Calculated properties

formula & space group & functional & remark & result \\
\hline
AgZn$_{2}$GaSe$_{4}$ & I$\bar{4}$2m & r²SCAN & signs depend on the cell's orientation & d14 coefficient -2.0 pC/N; d36 coefficient 0.6 pC/N \\
SrCuF$_{4}$ & Cmc2$_{1}$ & r2SCAN and HSE06 & signs depend on the cell's orientation & d15 coefficient -1.3 pC/N; d24 coefficient 21.2 pC/N; d31 coefficient 1.8 pC/N; d32 coefficient 2.4 pC/N; d33 coefficient -5.2 pC/N \\
La$_{11}$Y$_{5}$O$_{24}$ & C2 & r²SCAN & signs depend on the cell's orientation & d34 coefficient 1.2 pC/N; d36 coefficient -0.1 pC/N \\
ZnIn$_{2}$Se$_{4}$ & P$\bar{4}$2m & r2SCAN+rVV10 and r2SCAN & signs depend on the cell's orientation & d14 coefficient 7.9 pC/N; d36 coefficient 7.2 pC/N \\
SrRhRuO$_{6}$ & P312 & PBEsol+U & signs depend on the cell's orientation & d14 coefficient 0.0 pC/N; d22 coefficient 3.9 pC/N \\
Ruddlesden–Popper Ca$_{3}$Mn$_{2}$O$_{7}$ & Cmc2$_{1}$ & r2SCAN+U and PBEsol+U & signs depend on the cell's orientation & d15 coefficient -0.1 pC/N; d24 coefficient -1.8 pC/N; d31 coefficient 0.6 pC/N; d32 coefficient 1.2 pC/N; d33 coefficient -3.0 pC/N \\
In$_{5}$As$_{3}$S$_{3}$ & Pmm2 & r2SCAN+rVV10 and r2SCAN & signs depend on the cell's orientation & d15 coefficient -8.5 pC/N; d24 coefficient -19.5 pC/N; d31 coefficient 0.5 pC/N; d32 coefficient -0.9 pC/N; d33 coefficient 0.6 pC/N \\
Y3CuSnS7 & P63 & r²SCAN & signs depend on the cell's orientation & d14 coefficient -2.5 pC/N; d15 coefficient -5.4 pC/N; d31 coefficient -5.9 pC/N; d33 coefficient 17.9 pC/N \\
Mg2ScNbO6 & R3 & r²SCAN & signs depend on the cell's orientation & d11 coefficient -0.2 pC/N; d14 coefficient 2.8 pC/N; d15 coefficient 12.6 pC/N; d22 coefficient 3.4 pC/N; d31 coefficient -0.7 pC/N; d33 coefficient 2.1 pC/N \\
ordered GeTe$_{0.875}$Se$_{0.125}$ & R3m & r2SCAN+rVV10 and r2SCAN & signs depend on the cell's orientation & d15 coefficient -131 pC/N; d22 coefficient 45.3 pC/N; d31 coefficient 12.9 pC/N; d33 coefficient -60.1 pC/N \\
ZnInPS & R3m & r²SCAN & signs depend on the cell's orientation & d15 coefficient -0.4 pC/N; d22 coefficient 0.8 pC/N; d31 coefficient 0.3 pC/N; d33 coefficient 0.7 pC/N \\
Te2O5 & P21 & r²SCAN & signs depend on the cell's orientation & d14 coefficient -3.9 pC/N; d16 coefficient -0.3 pC/N; d21 coefficient -2.5 pC/N; d22 coefficient 3.5 pC/N; d23 coefficient 13.0 pC/N; d25 coefficient -2.4 pC/N \\
ScTaO4 & Pnc2 & r²SCAN & signs depend on the cell's orientation & d15 coefficient 6.2 pC/N; d24 coefficient 27.8 pC/N; d31 coefficient -2.4 pC/N; d32 coefficient 1.4 pC/N; d33 coefficient 5.0 pC/N \\
AgMgGaTe$_{3}$ & Cm & r2SCAN+rVV10 and r2SCAN & signs depend on the cell's orientation & d11 coefficient 2.5 pC/N; d12 coefficient -1.4 pC/N; d13 coefficient -1.1 pC/N; d15 coefficient 1.0 pC/N; d24 coefficient -3.4 pC/N; d26 coefficient -6.2 pC/N \\
BaB$_{2}$Se$_{4}$ & Cc & r2SCAN+rVV10 and r2SCAN & signs depend on the cell's orientation & d31 coefficient 3.5 pC/N; d32 coefficient -9.3 pC/N; d33 coefficient 13.1 pC/N; d35 coefficient 20.5 pC/N \\
GaAl$_{2}$P$_{3}$ & Cc & r²SCAN & signs depend on the cell's orientation & d11 coefficient -0.2 pC/N; d12 coefficient 0.2 pC/N; d13 coefficient 0.0 pC/N; d15 coefficient -0.4 pC/N; d24 coefficient -0.3 pC/N; d26 coefficient 0.6 pC/N \\
BaPdWO6 & P312 & r²SCAN & signs depend on the cell's orientation & d14 coefficient -9.4 pC/N; d22 coefficient -4.7 pC/N \\
ScSbO$_{3}$ & R3m & r²SCAN & signs depend on the cell's orientation & d15 coefficient -47.8 pC/N; d22 coefficient 8.6 pC/N; d31 coefficient -2.4 pC/N; d33 coefficient -4.5 pC/N \\
Hf$_{2}$Ru$_{3}$Sb$_{2}$ & R3m & r²SCAN & signs depend on the cell's orientation & d15 coefficient 2.6 pC/N; d22 coefficient 1.4 pC/N; d31 coefficient -0.4 pC/N; d33 coefficient 0.4 pC/N \\
ZnBeSe2 & P-4m2 & r²SCAN & signs depend on the cell's orientation & d15 coefficient 2.2 pC/N; d31 coefficient 0.8 pC/N \\
SnGe3S4 & Pm & r2SCAN+rVV10 and r2SCAN & signs depend on the cell's orientation & d31 coefficient 1.8 pC/N; d32 coefficient -0.2 pC/N; d33 coefficient 9.1 pC/N; d35 coefficient -1.3 pC/N \\
ordered Mg$_{0.5}$Cd$_{0.5}$SnAs$_{2}$ & I$\bar{4}$ & r2SCAN+rVV10 and r2SCAN & signs depend on the cell's orientation & d14 coefficient -1.9 pC/N; d15 coefficient 0.9 pC/N; d31 coefficient 0.7 pC/N; d36 coefficient -0.3 pC/N \\
AgMn$_{2}$InTe$_{4}$ & I$\bar{4}$2m & r2SCAN+rVV10 and PBEsol+U & signs depend on the cell's orientation & d14 coefficient 2.9 pC/N; d36 coefficient 3.8 pC/N \\
MgZrWO$_{6}$ & P4$_{2}$nm & r²SCAN & signs depend on the cell's orientation & d15 coefficient -3.7 pC/N; d31 coefficient -0.2 pC/N; d33 coefficient -0.6 pC/N \\